Calculated properties

Calculations on a Cr_Zr center in m-ZrO₂ (charge -1, spin 3/2, about C1 symmetry, nucleus: O with 3 Zr at 2.08 to 2.14 Å, 2.79 Å from the atom with the most spin) with HSE06 yield a principal ¹⁷O hyperfine value (smallest in size) of -1.85 MHz, a principal ¹⁷O hyperfine value (middle in size) of -1.92 MHz, a principal ¹⁷O hyperfine value (largest in size) of -4.82 MHz and a core-polarization part of the isotropic ¹⁷O hyperfine coupling of 0.43 MHz.

With HSE06, we obtain for the Sc_Hf–Sn_Hf complex in monoclinic HfO₂ in P2₁/c, monoclinic (charge 0, spin 1/2, about C1 symmetry, nucleus: O with 2 Hf at 2.02 to 2.10 Å and 1 Sc at 2.05 Å, 2.76 Å from the atom with the most spin) a principal ¹⁷O hyperfine value (smallest in size) of -0.14 MHz, a principal ¹⁷O hyperfine value (middle in size) of -0.30 MHz, a principal ¹⁷O hyperfine value (largest in size) of -16.4 MHz and a core-polarization part of the isotropic ¹⁷O hyperfine coupling of 4.40 MHz.

Calculations on the Ga_Al–Oᵢ complex in α-Al₂O₃ in R3̄c, rhombohedral (charge +1, spin 1/2, about C1 symmetry, nucleus: O with 4 Al at 1.85 to 2.05 Å, 2.26 Å from the atom with the most spin) with HSE06 yield a principal ¹⁷O hyperfine value (smallest in size) of -6.53 MHz, a principal ¹⁷O hyperfine value (middle in size) of -6.75 MHz, a principal ¹⁷O hyperfine value (largest in size) of -66.1 MHz and a core-polarization part of the isotropic ¹⁷O hyperfine coupling of 16.3 MHz.

With HSE06, we obtain for a Mn_Ti center in rutile (TiO₂) (charge -1, spin 2, about D2h symmetry, nucleus: O with 3 Ti at 1.95 Å, 4.55 Å from the atom with the most spin, mean of 2 alike) a principal ¹⁷O hyperfine value (smallest in size) of 0.02 MHz, a principal ¹⁷O hyperfine value (middle in size) of -0.05 MHz, a principal ¹⁷O hyperfine value (largest in size) of -0.57 MHz and a core-polarization part of the isotropic ¹⁷O hyperfine coupling of -0.02 MHz.